| Formula | Case | Functional | Remark | Initial-state O 1s core-level binding energy shift relative to the O average in the defect-free film [eV] | Initial-state O 1s core-level shift (CLS) from the same atom's binding energy in the pristine structure [eV] |
|---|---|---|---|---|---|
| amorphous InGaZnO4 (cooled at 3 K/ps) | O atom (bonded to 1 Ga and 2 Zn; 3.74 Å from the defect) at interstitial H (charge +1; as a hydroxyl; nearest metals Ga at 2.5 Å, Zn at 2.7 Å, Zn at 2.7 Å, In at 2.8 Å and Zn at 2.8 Å) | DFT (r2SCAN) | not checked against measurements; a learned potential made the glass; without the cell's charged background, about 0.2 eV higher per unit of positive charge; with the core hole its sign may differ | 0.30 | 0.16 |